Simulation summary

According to r2SCAN+rVV10, AlMe3 adsorbed on β-Si3N4(0001) with 6.0 OH and 6.0 NH per nm² (coverage 0.67 per nm², intact) (remark: not checked against measurements; the surface is metastable, as it has a lower form) has an adsorption energy referenced to half a gas-phase Al2Me6 dimer of -0.62 eV. At the B3LYP-D4/C-PCM with no outer waters level, [Ni(C2H3N3)2(H2O)4]²⁺(aq) (octahedral, triplet, ligand bound by 2 ring N, protonated at ring N ×2; ligand, in any protonation state: 1,2,4-triazole) shows a d(O–H) of the most positively charged hydrogen of 0.971 Å, a zero-point vibrational energy (ZPVE) of 586.5 kJ/mol and a coordination number of the Ni center of 6. According to r2SCAN+rVV10, Au adatom on free-standing 1H-MoSe2 monolayer with a MoSe_3 vacancy cut from the upper face, one Mo removed with three of its Se neighbours (at its deepest site) has a z (mid-plane of the sheet = 0) of -0.28 Å, a Bader partial charge of gold of -0.24 e, a Hirshfeld magnetic moment of Au of 0.01 μB, a total magnetic moment of 1 μB, a shortest Au-Se distance of 2.45 Å and a shortest Au-Mo distance of 2.91 Å. According to r2SCAN+rVV10, Sb adatom on a free-standing graphene sheet with a C monovacancy edged by 3 N dopants, one on each rim site (where it lands) (remark: this method missed its lab check) has a distance from the sheet's mid-plane of 1.67 Å. According to r²SCAN, a Ga atom (bonded to 4 O and 1 H; to 4 O without the defect; 2.06 Å from the defect) at interstitial H (charge -1; as H on metal; nearest metals In at 1.9 Å, Ga at 2.0 Å, Ga at 2.1 Å, Ga at 2.8 Å and Zn at 3.4 Å) in amorphous multicomponent oxide with In, Ga and Zn cations in a mole ratio of 4:2:3 (remark: such values missed their lab check; a learned potential made the glass; usually not the lowest form at this charge) has a gallium-71 quadrupolar coupling C_Q of 19.3 MHz and an electric-field-gradient (EFG) asymmetry η of 0.83. According to B2GP-PLYP-D3(BJ)//ωB97X-D3(BJ), the electron-impact fragmentation of SiH(CF3) gas into a rearranged Si(CF3)⁺ cation and the atomic anion H⁻ (remark: not checked against measurements) has a thermochemical reaction threshold ΔE(0 K) of 9.21 eV. At the r2SCAN+rVV10 level, a surface Pt atom (bonded to 9 Pt, and to C of the adsorbate; 0.1 Å above the adsorbate-free surface's top heavy atom) beside the adsorbed product of the step RuCp2 → Ru(C5H5)* + C5H5* on bare Pt(111) (coverage 0.94 per nm²) (remark: the program warned about the relaxation's electronic state; the product may have lower forms) shows a length of the shortest platinum–platinum bond of 2.74 Å, a d_max(Pt–Pt) of 2.86 Å and a Pt–C bond length to the adsorbate of 2.09 Å. According to r2SCAN+rVV10, InMe3 adsorbed on bare Ir(111) (coverage 0.98 per nm², reacted: split into InCH3 (on Ir) and 2 × CH3 (on Ir), 2 In-C bonds opened) has a nonlocal dispersion component of E_ads of -0.68 eV. At the rev-vdW-DF2//r2SCAN+rVV10 level, the reaction Mo(cht)(CO)3 → Mo(cht)(CO)2* + CO (Mo(cht)(CO)3 = tricarbonyl(cycloheptatriene)molybdenum) at a full inhibitor layer of butylphosphonic acid (bound by BuPO3H2 + OH* → PC4H10O3* + H2O; 3.4 per nm²), less one molecule per cell, on amorphous SiO2 surface with an OH density of 4.1 nm⁻² (1.45 nm² cell) (remark: not checked against measurements; a spectator ligand has slipped on or left its metal; from a constrained structure, not a true saddle; one patch of a glass that a learned potential made; the slab has a lower form) shows a ΔETS (vs. separated reactants) of 1.69 eV, a reaction barrier from the adsorbed state of 2.27 eV and a change in transition-state energy on inhibition, inhibited minus uninhibited, most favourable site on each surface of 0.87 eV. At the r²SCAN level, an O atom (neighbours Zn at 1.95 Å (which has 3 O), Zn at 2.06 Å (4 O), In at 2.14 Å (6 O), In at 2.14 Å (5 O); 2.73 Å from the defect) at an O vacancy (charge +1; the missing O was bonded to 2 In, 1 Ga and 1 Zn; nearest metals Ga at 1.7 Å, Zn at 2.0 Å, In at 2.5 Å, In at 2.9 Å and Ga at 3.2 Å) in low-density amorphous InGaZnO4 (5.53 g/cm³) (remark: not checked against measurements; a learned potential made the glass; this form is never the stable one in HSE06) shows an oxygen-17 isotropic hyperfine coupling (HFC) of -55.2 MHz, a smallest-magnitude principal component of the oxygen-17 hyperfine interaction of -45.7 MHz, a principal ¹⁷O hyperfine coupling constant of intermediate magnitude of -46.2 MHz and a largest-magnitude principal value of the ¹⁷O hyperfine tensor of -73.7 MHz. At the ωB97M-V//ωB97X-D3(BJ) level, the gas-phase dissociative electron attachment e⁻ + Nb(NtBu)Br3 → NbBr3⁻ + NtBu (remark: not checked against measurements; the double hybrid and the other functionals disagree) shows a thermochemical reaction threshold ΔE(0 K) of 3.08 eV. According to PBE0-D3(BJ) on r2SCAN+rVV10 geometries, one H2 molecule in amorphous TiO2 (at one cell's bottleneck, in a ring of 5 Ti and 5 O atoms, centred 1.64 Å from the nearest atom of the undisturbed glass, closest contact H to O 1.85 Å) (remark: not checked against measurements; a learned potential made the glass; for the intact gas, which may also react with the glass; a lower path may be missing) has an activation energy for permeation, from the gas phase to the top of the easiest path through the glass of 1.57 eV and a percolation barrier for diffusion through the glass, measured from the deepest site of 1.59 eV. At the r2SCAN+rVV10 level, zinc blende GaN with Mg on 4.17% of the cation sites and Si on 4.17% of the cation sites (stress-free, one quasi-random Ga44Mg2Si2N48 cell) shows a mean Bader net atomic charge on gallium of 1.65 e, a mean Bader net atomic charge on silicon of 3.14 e, a mean Bader net atomic charge on magnesium of 1.69 e and a mean Bader net atomic charge on nitrogen of -1.72 e. According to harmonic transition-state theory on RPBE//rev-vdW-DF2, the reaction Mo(NH2)Cl4* → MoCl4* + NH2* on Mo/N-terminated β-Mo2N(001) has a log10 of the forward rate coefficient in s⁻¹ at 200 °C of 2.9, a log10 of the forward rate coefficient in s⁻¹ at 300 °C of 4.7, a log10 of the forward rate coefficient in s⁻¹ at 400 °C of 5.9 and a log10 of the reverse rate constant in s⁻¹ at 300 °C, per site at unit coverages of 3.8. According to r2SCAN+rVV10, the TiC/Al0.67Sc0.33N/TiC stack in short circuit ((0001)-oriented wurtzite film, Ti-terminated (111) electrodes) (8 cation planes thick, ordered alloy with zigzag chains of the rarer cation, rock-salt TiC strained to fit the film, abrupt single-domain model, planes counted from the interface that the polarization points away from) (remark: not checked against measurements; the electrode is strained by up to 7.1%) has a N(EF) in cation plane 1 of 0.086 per eV per cation, a N(EF) in cation plane 2 of 0.0087 per eV per cation, a N(EF) in cation plane 3 of 0.0021 per eV per cation, a N(EF) in cation plane 4 of 0.00051 per eV per cation, a N(EF) in cation plane 5 of 0.0013 per eV per cation and a N(EF) in cation plane 6 of 0.0080 per eV per cation. At the HSE06-D3(BJ)//r2SCAN+rVV10 level, the reaction Ga(C2H5)3(g) → Ga(C2H5)2* + C2H5* (dissociative adsorption; the two halves go to facing atoms of two dimer rows) at whichever two nearby dimer atoms give the lowest path (bare Si and bare Si) on clean Si(001)-(2×1) (2.36 nm² cell) (remark: not checked against measurements) shows an adsorption energy before reaction (negative if bound) of -1.33 eV and a best-site reaction energy, separated reactants to product (best of the sites found) of -3.35 eV. At the rev-vdW-DF2//r2SCAN+rVV10 level, the reaction O-H* + AlMe3 → O-AlMe2* + CH4 (AlMe3 = trimethylaluminium) on amorphous Al2O3 surface with an OH density of 7.2 nm⁻² (1.11 nm² cell) (remark: r2SCAN+rVV10 missed its lab check on barriers; a lower path may exist; one patch of a glass that a learned potential made; the slab has a lower form) shows a ΔETS (vs. separated reactants) of -1.31 eV. According to HISS, self-trapped holes (a peroxide at charge +2) in amorphous In-Ga-Zn oxide (In:Ga:Zn = 2:1:3) (on atoms within a few Å of an O site at the top of the valence band, originally bonded to Zn at 1.88 Å, Zn at 1.91 Å, Zn at 1.93 Å, Zn at 1.99 Å) (remark: a learned potential made the glass; not checked against measurements, and a related check on crystals missed; one site in one model) has an Ec − ε(0/+2) of 1.82 eV and an ε(0/+2) − Ev of 1.18 eV. At the CCSD(T)//ωB97X-D3(BJ) level, the gas-phase dissociative electron attachment e⁻ + HfCl3(NMe2) → HfCl2(NMe2) + Cl⁻ (remark: not checked against measurements) shows a thermochemical reaction threshold ΔE(0 K) of 1.75 eV. At the r²SCAN level, a Ga atom (bonded to 4 O at 1.81 to 1.87 Å) (the lower in coupling of 2 such) in amorphous In-Ga-Zn oxide (In:Ga:Zn = 2:2:1) (defect-free, quenched sample 3) (remark: such values missed their lab check; a learned potential made the glass) shows a gallium-71 quadrupolar coupling C_Q of -15.8 MHz and an electric-field-gradient (EFG) asymmetry η of 0.83. At the r2SCAN+rVV10//rev-vdW-DF2 level, Al(C2H5)2Cp adsorbed on Al/Ni-terminated NiAl(110) (remark: the same calculation in rev-vdW-DF2 missed its lab check; some starts fell apart, so it may be short-lived) shows a formation energy (against Al(C2H5)2Cp(g)) of -1.72 eV and an energy of formation from Al(s), CH4(g) and H2(g) of 7.95 eV. At the HISS level, a Sr-for-Hf substitution in baddeleyite-type HfO2 (net spin 0 μB at charge 0 and 1 μB at charge -1, in a metastable form at charge -1) (remark: one charge is never the lowest (negative U); from an extrapolated curve; such values missed their lab check) shows a Franck–Condon shift dFC in charge state 0, from the geometry of charge state -1 of 3.36 eV. According to HISS, interstitial H2 in amorphous In-Ga-O (In:Ga = 2:1) (Fermi level at the conduction band minimum, against H2 gas) (remark: a learned potential made the glass; not checked against measurements) has a standard deviation σ of the defect formation energy over sites neighbouring voids for intact H2 in the 0 charge state of 0.15 eV. According to r²SCAN, O-deficient site (V_O) with 2 H added, close to the a-HfO2/a-InGaZn4O7 interface (1.8 Å into the amorphous InGaZn4O7 from interface 1) (remark: one site in one model; not checked against measurements) has an E_bind(2 H) referenced to free atoms, positive for binding, q = 0 for both initial and final states of 4.61 eV.